Calculated properties

An In atom (with a share of the trapped electrons; neighbours O at 2.13 and 2.19 Å; nearest metal Zn at 3.25 Å; 3.08 Å from the defect) at an O vacancy holding one H (charge -1; as H on metal; the missing O was bonded to 2 In and 1 Ga; nearest metals Ga at 1.9 Å, In at 2.0 Å, In at 3.1 Å, Zn at 3.1 Å and In at 3.8 Å) in low-density a-InGaZnO₄ model with ρ = 4.75 g·cm⁻³ was studied in r2SCAN ΔSCF (remark: not checked against measurements; a learned potential made the glass; it may ionize in a larger cell; metals trap two of the electrons, and in HSE06 such forms are almost never as stable as charge +1; without the cell's charged background, about 0.2 eV higher per unit of positive charge), where its core-level In 3d binding-energy shift (relative to its element's mean in the defect-free film) equals -0.91 eV.